HfGeSi4N8 in Pm, No. 6 was studied in GFN1-xTB (tight binding) (remark: doubtful: the cell is unstable against strain in DFT), where its GH equals 32.00 GPa and its Hill-averaged Young's modulus equals 87.70 GPa.

Fe2Co3Ni3 in P4mm, No. 99 was studied in SevenNet-0 (machine-learned potential), where its GH equals 44.06 GPa, its Hill-averaged Young's modulus equals 120.6 GPa, its C11 equals 185.3 GPa, its C12 equals 142.2 GPa, its C13 equals 137.3 GPa and its C33 equals 174.7 GPa.

Within SevenNet-l3i5 (machine-learned potential), Y3TiO6 in R3, No. 146 is found to have a GH of 43.68 GPa, a Hill-averaged Young's modulus of 118.5 GPa, a largest normal-mode wavenumber at the simulation cell's Brillouin-zone center of 519.0 cm^-1, an E_mix (ref. Y2O3 and Ti2O3, both R-3c) of 77.03 meV per atom, a Hill-averaged Poisson ratio of 0.356 and a longitudinal sound velocity vl (polycrystalline) of 6.299 km/s.

SnGe4STe4 in Cm, No. 8 was studied in PET-OMat-S (machine-learned potential), where its GH equals 16.69 GPa and its Hill-averaged Young's modulus equals 42.25 GPa.

Within PET-OMat-S+D3(BJ) (machine-learned potential), BiSb5Se3Te6 in Cm, No. 8 is found to have a GH of 15.82 GPa, a Hill-averaged Young's modulus of 39.64 GPa and a Hill-averaged Poisson ratio of 0.253.

YGaO3 in R3c, No. 161 was studied in MACE-MPA-0 (machine-learned potential), where its GH equals 61.36 GPa, its Hill-averaged Young's modulus equals 157.6 GPa, its C11 equals 278.4 GPa, its C12 equals 140.0 GPa, its C13 equals 67.79 GPa and its C33 equals 121.1 GPa.

NaLiZn3Te4 in P-43m, No. 215 was studied in SevenNet-0 (machine-learned potential), where its GH equals 12.79 GPa, its Hill-averaged Young's modulus equals 33.71 GPa, its C11 equals 45.70 GPa, its C12 equals 23.28 GPa, its C44 equals 13.97 GPa and its largest normal-mode wavenumber at the simulation cell's Brillouin-zone center equals 301.4 cm^-1.

In5P2As2Sb in I-4m2, No. 119 was studied in PET-MAD-S 1.6 (machine-learned potential), where its GH equals 25.10 GPa, its Hill-averaged Young's modulus equals 65.52 GPa, its C11 equals 94.57 GPa, its C12 equals 27.84 GPa, its C13 equals 45.38 GPa and its C33 equals 77.64 GPa.

Within MACE-MPA-0 (machine-learned potential), Hf5Zr2N7 in C2/m, No. 12 is found to have a GH of 128.8 GPa, a Hill-averaged Young's modulus of 332.9 GPa and a Hill-averaged Poisson ratio of 0.293.

Within MACE-MPA-0 (machine-learned potential), Pb4SeS3 in Pm-3m is found to have a GH of 23.85 GPa, a Hill-averaged Young's modulus of 61.40 GPa, an E_mix (ref. PbS and PbSe, both Fm-3m) of 6.198 meV per atom, a Hill-averaged Poisson ratio of 0.287, a longitudinal sound velocity vl (polycrystalline) of 3.281 km/s and a vt (polycrystal) of 1.792 km/s.

TaNbN2 in Cmc2_1, No. 36 was studied in PBEsol, where its GH equals 243.2 GPa, its Hill-averaged Young's modulus equals 592.4 GPa, its Hill-averaged Poisson ratio equals 0.218, its longitudinal sound velocity vl (polycrystalline) equals 7.569 km/s, its vt (polycrystal) equals 4.545 km/s and its θD^el equals 680.4 K.

Zr2GeSi3N8 in Pm, No. 6 was studied in MACE-MPA-0 (machine-learned potential), where its GH equals 55.30 GPa, its Hill-averaged Young's modulus equals 142.6 GPa, its largest normal-mode wavenumber at the simulation cell's Brillouin-zone center equals 848.0 cm^-1, its Hill-averaged Poisson ratio equals 0.289, its longitudinal sound velocity vl (polycrystalline) equals 6.599 km/s and its vt (polycrystal) equals 3.592 km/s.